amorphous H12Si108 (a-Si:H, 10 at.% H), one Kr atom, at one cell's bottleneck, in a ring of 11 Si atoms, centred 1.74 Å from the nearest atom of the undisturbed glass, closest contact Kr to H 2.46 Å; r2SCAN on r2SCAN+rVV10 geometries (remark: not checked against measurements; a learned potential made the glass; bonds of the glass change); Ea for permeation (highest transition state on the easiest route through the glass vs. the free gas): 5.18 eV; Ea for diffusion (highest transition state on the easiest route through the glass vs. the most stable site): 5.13 eV
Ge4SeS3 in P-1, Sb replacing Ge (Sb_Ge), ordered-alloy cell, site 2i, S coordination number 3, mean interatomic distance to these S atoms 2.44 Å; r2SCAN+rVV10 with HSE06 band edges (remark: this method missed its lab check); (-/+) level relative to the valence band maximum: 1.18 eV; (-/+) level's depth below the conduction band minimum: 0.44 eV
IrO2(110)-supported Co_6 cluster (bare support), adsorbed without reacting with the surface; RPBE (remark: the same calculation in r2SCAN+rVV10 missed its lab check; may include a change of the surface itself; the thin slab distorts); heaped or upright minus flat-lying energy difference: -0.06 eV
a Ge dangling bond (backed by three Ge) near the interface of GeO2 on Ge(110), 0.7 Å into the Ge from interface 2; HISS (remark: one site in one model; the same calculation in HSE06 failed its lab check on Si and SiC); effective correlation energy U_eff at charge state 0: 0.55 eV
reaction SiH3Cl* → SiH3* + Cl* on Si-terminated MnP-type RhSi(011) (axes b < a < c) precovered with 4.4 PF3 per nm², slab cell with a surface area of 1.58 nm²; harmonic transition-state theory on optB88-vdW//rev-vdW-DF2 (remark: the same calculation in rev-vdW-DF2 missed its lab check on clean surfaces' barriers; an adsorbed state may be short-lived); base-10 logarithm of the forward reaction rate constant in s⁻¹ at 200 °C: -4.0; base-10 logarithm of the forward reaction rate constant in s⁻¹ at 300 °C: -1.4; base-10 logarithm of the forward reaction rate constant in s⁻¹ at 400 °C: 0.4
AlH3(N(CH3)3) adsorbed on Al-terminated Al3Ta(110) precovered with 7.2 Cl per nm², 1.4 nm² cell; rev-vdW-DF2 (remark: the surface itself rearranges; an adsorbed state may be short-lived; the layer has a lower arrangement that the search missed; may include a further rebuilding of the surface); largest Al-H bond length inside the adsorbate: 1.81 Å
RuAl in Pm-3m, B on Al's site near Al on Ru's site; r2SCAN + defect scattering theory (remark: not checked against measurements); dρ_0/dc (c → 0): 10.5 μΩ cm per at.%
oxidative reaction between the HO2⁻ ion and the Ge–H bond of GeH(SiH3)2–H (model cluster for SiGe) in aqueous medium, one-step oxidation pathway at c_etchant = 1 M, model with 3 additional explicit H₂O; LC-ωPBE-D3(BJ)/SMD//B3LYP-D4 (remark: this method missed its lab check; ωB97M-V's barriers for Ge and SiGe are far above those from measured etch rates); Gibbs energy of activation at 25 °C taken as the largest increase from the reactants or any preceding minimum: 153.7 kJ mol⁻¹; log10 of the pseudo-first-order Eyring rate constant per bond in s⁻¹ at 25 °C and 1 mol/L etchant: -14.1
transition state for aqueous cleavage of the Zr-O bond in the Zr(OH)F2-OZr(OH)3 cluster model of ZrO2 by OH⁻, 3 further explicit waters, etchant at 1 mol/L, hydrolysis; at this point: Zr-O breaks; B3LYP-D4/C-PCM; Zr–O(leaving group) distance: 3.113 Å; absolute value of the imaginary frequency: 123 1/cm
amorphous gallium zinc oxide with an atomic Ga:Zn ratio of 2:1, O atom (bonded to 4 Ga; 2.57 Å from the defect) at interstitial H (charge -1; as H on metal; nearest metals Ga at 1.7 Å, Ga at 1.8 Å, Zn at 2.7 Å, Zn at 3.0 Å and Ga at 3.1 Å); r2SCAN meta-GGA (remark: not checked against measurements; a learned potential made the glass; usually not the lowest form at this charge; without the cell's charged background, about 0.2 eV higher per unit of positive charge; with the core hole its sign may differ); O 1s binding energy shift without final-state effects, relative to the O average in the defect-free film: -0.42 eV; O 1s binding energy shift in the initial-state approximation, relative to the same atom without the defect: -0.07 eV
BCl3 adsorbate on pristine zb ZnS(110), no passivation, adsorbed as the whole molecule, 0.82 per square nanometre; rev-vdW-DF2//r2SCAN+rVV10 (remark: the same calculation in r2SCAN+rVV10 missed its lab check); adsorption energy E_ads (negative = exothermic): -0.82 eV
reconstructed OH-terminated amorphous SiO2 surface with 1.4 HCl/nm² added, recoil ejection of H2O from the surface, single trajectory, 1.096 eV kick to the whole H2O along the outward normal, not covalently bound, O 2.30 Å below the topmost atom, 1.45 nm² surface cell at 0 K; r2SCAN molecular dynamics (remark: may be off, as the trajectory didn't conserve energy well; a learned potential made the glass); increase in potential energy at t = 128.91 fs: 0.73 eV; increase in potential energy at t = 155.91 fs: 0.81 eV
TS(VCl4 + SiH4 → V(SiH3)Cl3 + HCl, gas-phase silylation), S = 1/2 pathway; ωB97X-D3(BJ); net spin population on the first reactant fragment: 1.12
wurtzite GaN in P6_3mc, P replacing N neighboring Ca replacing Ga (P_N–Ca_Ga), net magnetization 0 μB (q = +3), 1 μB (q = +2), metastable geometry for q = +3; r2SCAN meta-GGA (remark: it has rearranged away from the named sites; one charge is never the lowest (negative U); the same atoms are lower as another defect; one charge would lose its carrier to a band; such barriers missed their lab check, and real ones can be far lower); Eb,p (classical, CC diagram, q = +2 before capture): 0.30 eV; Marcus activation energy for hole capture by the defect in charge state +2: 0.29 eV
4H-SiC, C-site vacancy neighboring Al replacing Si (V_C–Al_Si), 4H polytype, charge -2, Cs symmetry, local vibrational mode: the 3rd highest of 3, mostly of atoms other than the defect's Al, in a phonon gap; PBEsol at r2SCAN's lattice (remark: its lab check passed, but had no case like this); harmonic frequency: 658 1/cm
Pd2Si in P-62m, vacancy-mediated Ti diffusion, substituting for Pd, as a complex with a vacant Pd site; optB86b-vdW on r2SCAN geometries (remark: the same calculation in r2SCAN missed its lab check); Q at fixed vacancy concentration: 1.37 eV